Crystal; System; Method; Remark; Adsorption energy ΔE_ads of the unreacted species (more negative = more strongly bound) [eV]; E_rxn (product minus isolated reactants) [eV]; Reaction energy at the most favourable site found (product relative to separated reactants) [eV]
(10-10) α-quartz SiO2 bearing 7.6 vicinal OH groups per nm²; etch step (*O)3Si(OH) + HF(g) → (*O)2SiF(OH) + *OH (HF breaking the Si-O back bond, with a neighbouring group of the surface as the proton's relay), simulation box with 1.31 nm² in-plane area; r²SCAN+rVV10; not checked against measurements; -0.68; -0.21; -0.46